* gaseous AsI2, name: arsenic diiodide: G0W0@ωB97X-D3(BJ)//ωB97X-D3(BJ) (remark: not checked against measurements) binding energy of occupied level 7, counted from the highest, with levels of like energy grouped 12.3 eV, binding energy of occupied level 8, counted from the highest, with levels of like energy grouped 17.6 eV, binding energy of occupied level 9, counted from the highest, with levels of like energy grouped 18.4 eV, binding energy of occupied level 10, counted from the highest, with levels of like energy grouped 21.3 eV, binding energy of occupied level 11, counted from the highest, with levels of like energy grouped 22.6 eV
* non-crystalline In-Zn oxide of metal composition In:Zn = 1:1, O atom (bonded to 1 In and 3 Zn; 3.19 Å from the defect) at an O vacancy holding one H (charge +1; as H on metal; the missing O was bonded to 3 In and 1 Zn; nearest metals Zn at 1.8 Å, In at 2.2 Å, In at 2.3 Å, In at 2.8 Å and In at 2.9 Å): DFT-r2SCAN (remark: not checked against measurements; a learned potential made the glass; without the cell's charged background, about 0.2 eV higher per unit of positive charge; with the core hole its sign may differ) initial-state O 1s core-level binding energy shift relative to the O average in the defect-free film 0.62 eV, initial-state ΔBE(O 1s) vs. the same atom without the defect -0.12 eV
* gaseous Al2(C12H18N2O2)(Me)4 (C12H18N2O2 has SMILES CC([O-])=CC(C)=NCCN=C(C)C=C(C)[O-]), corresponding to the crystal of space group P1̄ with a primitive cell of 1 formula unit: rev-vdW-DF2 harmonic wavenumber of the lowest-frequency vibrational mode 10 cm^-1
* zirconium silicate (I4₁/amd, no. 141), H–Y complex (Hᵢ–Y_Zr), charge -1, spin 1/2, about C1 symmetry, nucleus: O with 1 H at 0.98 Å, 1 Si at 1.68 Å, 1 Zr at 2.33 Å and 1 Y at 2.50 Å, 2.33 Å from the atom with the most spin: DFT-HSE06 (remark: this charge is never the stable one) p-orbital spin population in the atom's PAW sphere -0.001 electrons
* perovskite-type SrZrO₃ in which carbon replaces 1 of the zirconium atoms in 8 formula units, SG P1, stress = 0: DD-PBE0 on r2SCAN+rVV10 geometries (remark: not checked against measurements) calculated electronic band gap 6.05 eV
* gas-phase ligand exchange between RhCl₃ and SiH(CH₃)₃ to form RhHCl₂ and SiCl(CH₃)₃: transition-state theory with Eckart tunneling on PBE0-D3(BJ)//ωB97X-D3(BJ) (remark: not checked against measurements; in ωB97M-V at 300 °C it's limited by collisions, so only an upper bound; a ground state's spin is unsure; needs a change of spin, so may be far slower; overstated, as the saddle lies below the reactants) log10(k∞/cm³ molecule⁻¹ s⁻¹) at 100 °C on the singlet surface -9.5, log10(k∞/cm³ molecule⁻¹ s⁻¹) at 200 °C on the singlet surface -9.5, log10(k∞/cm³ molecule⁻¹ s⁻¹) at 300 °C on the singlet surface -9.4, log10(k∞/cm³ molecule⁻¹ s⁻¹) at 400 °C on the singlet surface -9.4
* O vacancy with added H near the interface of SiO₂ on the polar faces of GaN, amorphous SiO₂ on GaN(0001) (Ga face), interface no. 1, 2.5 Å from the interface into the SiO₂: HISS (remark: one site in one model; not checked against measurements) binding energy with respect to atomic H (positive = exothermic binding), q = 0 → 0 1.83 eV
* interstitial chlorine near the interface between amorphous Al₂O₃ and the underlying amorphous InGa₃Zn₂O₈, depth 1.3 Å in a-InGa₃Zn₂O₈ from interface 2, q = +1: 1 Ga, 1 In and 1 Zn neighbours, q = -1: 1 Ga and 1 Zn neighbours: DFT-HSE06 (remark: one site in one model; a metastable level; includes a wider rearrangement of the stack; the defect moves or rebonds away from this site; this method missed its lab check) Et − Ev (0/-1), a-InGa₃Zn₂O₈ 1.17 eV, E_CBM(a-InGa₃Zn₂O₈) − ε(0/-1) 1.69 eV, Et − Ev (0/-1), a-Al₂O₃ 0.78 eV, E_CBM(a-Al₂O₃) − ε(0/-1) 4.65 eV